Task: estimate the ωB97M-V//ωB97X-D3(BJ) result for the gas-phase ion-pair formation e⁻ + AlMe2(dmae) → AlMe2⁻ + dmae⁺ (rearranged) + e⁻ (dmae: 2-dimethylaminoethoxo) (remark: not checked against measurements).
Answer: thermochemical threshold energy at 0 K 9.87 eV

Q: What does r2SCAN meta-GGA give for a Zn atom (bonded to 4 O; 2.83 Å from the defect) at interstitial H (charge +1; as a hydroxyl; nearest metals Zn at 2.3 Å, In at 2.5 Å, Zn at 2.8 Å, In at 2.9 Å and Zn at 3.1 Å) in amorphous InGaZnO4 cooled from the melt at 270 K/ps (remark: not checked against measurements; a learned potential made the glass; without the cell's charged background, about 0.2 eV higher per unit of positive charge; with the core hole its sign may differ)?
A: The initial-state Zn 1s binding-energy shift (relative to its element's mean in the defect-free film) is 0.29 eV and the initial-state Zn 1s binding-energy shift (relative to the same atom without the defect) is 0.20 eV.

Q: What does r2SCAN meta-GGA give for the complex formed by a hydrogen interstitial defect and silicon-site germanium in alpha-quartz silicon dioxide in P3_221 (charge state -1) (remark: such values missed their lab check)?
A: The initial-state Si 2p binding-energy shift from the perfect crystal (one atom 3.2 Å from the defect's centre, the higher in value of 2 sorts there) is -1.24 eV, the initial-state Si 2p binding-energy shift from the perfect crystal (one atom 3.3 Å from the defect's centre) is -1.38 eV, the initial-state O 1s binding-energy shift from the perfect crystal (one atom 3.5 Å from the defect's centre, the lower in value of 2 sorts there) is -0.85 eV, the initial-state O 1s binding-energy shift from the perfect crystal (one atom 3.5 Å from the defect's centre, the higher in value of 2 sorts there) is -0.75 eV, the initial-state O 1s binding-energy shift from the perfect crystal (one atom 3.7 Å from the defect's centre) is -0.94 eV and the initial-state O 1s binding-energy shift from the perfect crystal (one atom 3.8 Å from the defect's centre) is -0.96 eV.

Task: estimate the r2SCAN meta-GGA result for an O atom (bonded to 3 In and 1 Zn at 2.14 to 2.41 Å) in indium zinc oxide (amorphous, 1 In per 1 Zn) (non-defective cell, melt-quench realization 3) (remark: such values missed their lab check; a learned potential made the glass).
Answer: quadrupole coupling C_Q of ¹⁷O 3.84 MHz and field-gradient asymmetry η 0.69

Task: estimate the ωB97M-V/SMD//B3LYP-D4 result for rupture of the Si–O bond of Si(OH)F2-OSiH3 (a molecular model of SiO2) on attack by acetic acid in water (3 added explicit waters, c(etchant) = 1 mol/L, along the associative path) (remark: this method missed its lab check).
Answer: gas-phase electronic part of the Gibbs energy barrier at 25 °C 8.9 kJ/mol, continuum solvation part of the Gibbs energy barrier at 25 °C 8.3 kJ/mol, zero-point part of the Gibbs energy barrier at 25 °C 3.2 kJ/mol, thermal enthalpy part of the Gibbs energy barrier at 25 °C 0.9 kJ/mol and entropic (-TΔS) part of the Gibbs energy barrier at 25 °C 51.6 kJ/mol

Task: estimate the r²SCAN with HSE06 band edges + a polaron self-interaction correction result for aluminum-site potassium in wurtzite aluminium nitride in P6_3mc (remark: such peaks were too low in GaN).
Answer: emission peak if radiative (electron capture at charge -1) 2.23 eV

Task: estimate the GGA-PBEsol result for anatase TiO2 with 1 Si for Ti in 8 formula units ((001) film at +2% biaxial strain, space group P-42m, the ideal anatase cell's axes a ≤ b, single domain at 0 K and fixed strain) (remark: the same calculation in r2SCAN+rVV10 missed its lab check).
Answer: permittivity between fields of ±1 MV/cm (normal to the film) 24.3, polarization induced by 1 MV/cm (normal to the film) 2.06 μC/cm² and energy density stored at 1 MV/cm (normal to the film) 1.03 J/cm³

Q: What does PBEsol on r²SCAN geometries give for copper interstitial migration in hafnium metal in P6_3/mmc (remark: not checked against measurements; a lower path may be missing)?
A: The solution energy at the highest saddle (against bulk Cu) is 2.61 eV.